DFT results

Compound  Case  Method  Remark  Apparent activation energy relative to the gas-phase reactant [eV]
the reaction HCOOH* → CHOH* + O* on Ru(0001) precovered with 1.3 chd per nm²  1.59 nm² cell, chd: 1,3-cyclohexadiene  RPBE//rev-vdW-DF2  the search may have missed a lower arrangement of the layer; any barrier to entering the layer is left out  0.88
reaction Rh(EtCp)(chd)* → Rh(chd)* + (EtCp)* on Rh(211) precovered with 7.9 O per nm²  1.78 nm² cell, chd: 1,3-cyclohexadiene  optB88-vdW//rev-vdW-DF2  the same calculation in rev-vdW-DF2 missed its lab check on clean surfaces' barriers; a lower path may have been missed  -0.83